First-principles data

## InGaAs2 in I-42d, interstitial As
r2SCAN+rVV10 with HSE06 band edges results
remark: further charges may be stable
(1+/1-) transition level above the valence band: 0.77 eV
(1+/1-) transition level below the conduction band: 0.09 eV

## hexagonal SrCuBi in P6₃/mmc, No. 194, P in dilute solid solution
r2SCAN+rVV10 results
remark: it replaces Bi; with a chemical potential of -0.19 eV for the replaced atom
dissolution energy from the elemental solute: -0.83 eV

## Gd4Al4O11 in Pm, (001) surface, ending in 2 O over Gd and Al2O, from the bulk band edges
hybrid DFT (HSE06) results
CBM depth below vacuum: 1.56 eV

## orthorhombic Ag(AsF₆)F in Pnma, No. 62
DFT (r2SCAN) results
As–F nearest-neighbor distance: 1.70 Å
Ag–F nearest-neighbor distance: 2.02 Å

## monoclinic HfO₂, Ti incorporated on the Hf sublattice neighboring a Hf vacancy defect
hybrid DFT (HSE06) results
remark: the host may rearrange around Ti_Hf–v_Hf(-1); Ti_Hf–v_Hf can rearrange into a lower defect; the host may rearrange around v_Hf(-1)
binding energy ((Ti(Hf)–Vac(Hf)) (q = -1) from Ti(Hf) (q = 0) + Vac(Hf) (q = -1), positive means attraction): 0.49 eV

## monoclinic BaMg₃TiN₄ in Cm, No. 8, N vacancy defect, 2a (0.62, 0, 0.37)
hybrid DFT (HSE06) results
remark: further charges may be stable
(3+/2+) triple donor level above the valence band: 0.67 eV
(3+/2+) triple donor level below the conduction band: 2.66 eV
(2+/1+) double donor level above the valence band: 1.41 eV
(2+/1+) double donor level below the conduction band: 1.92 eV
(1+/0) donor level above the valence band: 2.62 eV
(1+/0) donor level below the conduction band: 0.71 eV

## tetragonal Mg₂Cd₃Se₅ in I4̄m2, No. 119, Cd on the Mg site, under the most favorable growth conditions for the defect
r2SCAN+rVV10 with HSE06 band edges results
formation energy for EF in the middle of the band gap: -0.01 eV

## zinc-blende ZnTe, Ni incorporated on the Zn sublattice, under the most favorable growth conditions for the defect
r2SCAN+rVV10 with HSE06 band edges results
formation energy at the VBM for charge state +2: 1.56 eV
formation energy at the VBM for charge state +1: 0.82 eV
formation energy at the VBM for charge state 0: 0.68 eV
formation energy at the VBM for charge state -1: 1.80 eV
formation energy at the VBM for charge state -2: 3.92 eV

## (211) sodalite-type Mg₄P₆N₁₂S surface, top layer a half-occupied layer of N, then N and, on the other side, top layer a half-occupied layer of N, then 2 P
DFT (r2SCAN) results
average surface energy: 2.17 J/m2
directionally averaged mean tensile surface stress f: -0.1 N/m

## hexagonal BaGeSi₃O₉ in P6̄c2, No. 188, Al incorporated on the Si sublattice, under the most favorable growth conditions for the defect
r2SCAN with HSE06 band edges results
remark: further charges may be stable
formation energy at the VBM for charge state 0: 1.69 eV
formation energy at the VBM for charge state -1: 3.61 eV

## RhTe6I3 in R-3c, Te vacancy
hybrid DFT (HSE06) results
remark: further charges may be stable
(2+/1+) double donor level above the valence band: 0.28 eV
(2+/1+) double donor level below the conduction band: 1.15 eV
(1+/0) donor level above the valence band: 0.61 eV
(1+/0) donor level below the conduction band: 0.82 eV
(0/2-) transition level above the valence band: 1.38 eV
(0/2-) transition level below the conduction band: 0.05 eV

## orthorhombic Ca₂ZrO₄ in Pbam, No. 55, O self-interstitial, under the most favorable growth conditions for the defect
r2SCAN with HSE06 band edges results
remark: further charges may be stable
formation energy at the VBM for charge state +1: 0.97 eV
formation energy at the VBM for charge state 0: 2.00 eV
formation energy at the VBM for charge state -1: 4.22 eV
formation energy at the VBM for charge state -2: 6.48 eV

## cubic SnS₂ in Fd3̄m, No. 227, Al incorporated on the Sn sublattice
hybrid DFT (HSE06) results
(1+/1-) transition level above the valence band: 0.71 eV
(1+/1-) transition level below the conduction band: 1.37 eV

## monoclinic Ti₄GeSi₃ in P2₁/m, No. 11, dilute B incorporated on the Si sublattice
DFT (r2SCAN) results
remark: with a chemical potential of -0.27 eV for the replaced atom
dissolution energy from the elemental solute: 0.28 eV

## MgGa2SnAs4 in I-42m, As vacancy
r2SCAN+rVV10 with HSE06 band edges results
number of unpaired electrons per defect of charge +1: 0.00
number of unpaired electrons per defect of charge 0: 1
number of unpaired electrons per defect of charge -1: 0.00

## Ruddlesden-Popper Ba2SnO4 in I4/mmm, K on Ba's site
r2SCAN with HSE06 band edges results
remark: further charges may be stable
zero-phonon line (ZPL) for electron capture at q = 0: 3.49 eV
lattice reorganization energy λ (e⁻ capture, initial q = 0): 0.88 eV
average phonon energy for electron capture in charge state 0: 45 meV
lower limit on the Huang–Rhys factor for electron capture by a center of charge 0: 19.8
classical ΔEb for nonradiative electron capture at charge 0: 1.92 eV
free-to-bound emission peak (radiative electron capture, initial q = 0): 2.61 eV

## (101) orthorhombic Zr₃TiBi₂ surface in Immm, No. 71, top layer a half-occupied layer of Ti, then Zr
DFT (r2SCAN) results
γ_surf: 1.44 J/m2

## (100) tetragonal CrGeSbO₆ surface in P4₂nm, No. 102, top layer 3 O, then CrGeSb, from the bulk band edges
r2SCAN+U results
CBM depth below vacuum: 5.46 eV

## (110) monoclinic KB₅O₇(OH)₂·H₂O surface in P2₁/c, No. 14, top layer H, then BO
r2SCAN+rVV10 results
computed surface bandgap Eg: 6.05 eV

## (111) CsCl-type TiFe surface, top layer a half-occupied layer of Fe, then Ti
DFT (r2SCAN) results
γ_surf: 3.25 J/m2

## olivine-type Ca₂SiSe₄, Al incorporated on the Si sublattice
r2SCAN+rVV10 with HSE06 band edges results
remark: further charges may be stable
(0/1-) acceptor level above the valence band: 0.72 eV
(0/1-) acceptor level below the conduction band: 2.73 eV

## monoclinic Cu₂CdGeTeS₃ in Cm, No. 8, N incorporated on the Te sublattice, under the most favorable growth conditions for the defect
r2SCAN with HSE06 band edges results
formation energy at the VBM for charge state 0: 3.21 eV
formation energy at the VBM for charge state -1: 3.26 eV

## Zr₀.₉₂₆Te₀.₀₇₄Se₂ in P3̄m1, No. 164, disordered solid solution
r2SCAN+rVV10 results
V/N: 25.8 Å3/atom

## cubic Bi₃Al₅O₁₂ in Ia3̄d, No. 230, O vacancy defect, under the most favorable growth conditions for the defect
r2SCAN with HSE06 band edges results
remark: further charges may be stable
formation energy for EF in the middle of the band gap: 2.95 eV